Computed values

KCN (R3m), under 20 GPa pressure by BLYP => average volume per atom 13.7 Å³/atom
PdCu$_{4}$Ag (F-43m) by EAM (force field) => average volume per atom 13.5 Å³/atom
Mn$_{5}$Fe$_{4}$Ni (P4/mmm) by PBEsol => average volume per atom 10.9 Å³/atom
ordered ZrS$_{0.2}$Se$_{1.8}$ (P3m1), under 3 GPa pressure by r2SCAN+rVV10 => average volume per atom 23.6 Å³/atom
Ta$_{4}$Ru$_{2}$NiAl$_{9}$ (P4mm) by BEEF-vdW => average volume per atom 15.4 Å³/atom
Mn$_{4}$Pt$_{2}$CuAg (C222) by PBEsol => average volume per atom 13.6 Å³/atom
LiZn2ScO4 (I-42m) by MACE-MPA-0 (machine-learned potential) => average volume per atom 12.4 Å³/atom
SnGe$_{2}$C$_{3}$Si$_{2}$ (P1), +1.2% (001) biaxial strain by PET-OMat-S (machine-learned potential) => average volume per atom 14.8 Å³/atom